DFT results

the gas-phase protolysis NbI5 + H2O2 → Nb(OOH)I4 + HI
functional: ωB97X-D3(BJ)
length of the reacting Nb–I bond in the first reactant: 2.60 Å
Mayer bond index for the Nb-I bond that reacts in the first reactant: 1.27
Hirshfeld stockholder charge of the first reactant's niobium atom: 0.46 e
r(H-O) for the reacting bond of reactant 2: 0.97 Å
Mayer bond order in reactant 2 of the H–O bond involved in the reaction: 0.98

ligand-transfer intermediate in the gas-phase reaction NbI5 + TiCl4 → NbClI4 + TiCl3I, in the singlet state, with the new bonds and those yet to be cleaved
functional: ωB97X-D3(BJ)
length of the Nb–I bond that is cleaved in the reaction: 2.80 Å
Nb–I Mayer BO (bond cleaved in the reaction): 0.82
length of the Ti–Cl bond that is cleaved in the reaction: 2.54 Å
Ti–Cl Mayer BO (bond cleaved in the reaction): 0.48
Nb–Cl distance (bond formed in the reaction): 2.47 Å
niobium-chlorine bond order from Mayer analysis for the bond that the reaction forms: 0.75